First-principles data

chalcopyrite SnCdP₂ [I4̄2d], substitutional Te impurity at the Sn site, 1 of 8 replaced | PBEsol | calculated E_LUMO − E_HOMO 0.038 eV
MnCu₂SiS₄ [I4̄2m], neutral Si vacancy, 32-atom host supercell | BEEF-vdW | calculated E_LUMO − E_HOMO 0.000 eV
HfGeO4 [I41/a], Ru substituting for Hf, 1 in 4 | PBEsol | calculated E_LUMO − E_HOMO 0.099 eV
Pt₃Hf₂Mg₂ [R3m], neutral Pt vacancy (site 1 of 3), 28-atom host supercell | r2SCAN | calculated E_LUMO − E_HOMO 0.000 eV
GeBiTe₃ [P1̄], substitutional Ga impurity at the Ge site, 1 of 6 replaced | HSE06 | calculated E_LUMO − E_HOMO 0.000 eV
SnCdPb₆S₈ [P2/m], neutral S vacancy (next to 1 Cd and 5 Pb), 32-atom host supercell | LDA | calculated E_LUMO − E_HOMO 0.000 eV
GaIn₂As₂Sb [P1], neutral As vacancy (site 3 of 4), 36-atom host supercell | HSE06 | calculated E_LUMO − E_HOMO 0.000 eV
Zn₃Cd₄S₅Te₂ [R3m], neutral Cu interstitial defect, 42-atom host supercell | HSE06 | calculated E_LUMO − E_HOMO 0.000 eV